* MoV<sub>2</sub>O<sub>8</sub> (space group Cmm2, No. 35): r2SCAN+SOC (remark: The undoped crystal's own electrons and holes change the coefficient by 10 μV/K or more up to 10¹⁸ per cm³ at 900 K, and the second set's often at heavier doping and lower temperature too. Those values hang on the gap, and on giving electrons and holes the same relaxation time. r2SCAN usually makes a gap too narrow. HSE06 gives these bands a gap of 2.12 eV) undoped Seebeck coefficient (a, 600 K) -694 μV/K, undoped Seebeck coefficient (a, 900 K) -504 μV/K, undoped Seebeck coefficient (b, 600 K) -815 μV/K, undoped Seebeck coefficient (b, 900 K) -441 μV/K, undoped Seebeck coefficient (c, 600 K) 951 μV/K, undoped Seebeck coefficient (c, 900 K) 744 μV/K
* ThSe2 (space group Pnma): HSE06+SOC undoped Seebeck coefficient (a, 600 K) -116 μV/K, undoped Seebeck coefficient (a, 900 K) -47 μV/K, undoped Seebeck coefficient (b, 600 K) 136 μV/K, undoped Seebeck coefficient (b, 900 K) 95 μV/K, undoped Seebeck coefficient (c, 600 K) -23 μV/K, undoped Seebeck coefficient (c, 900 K) -74 μV/K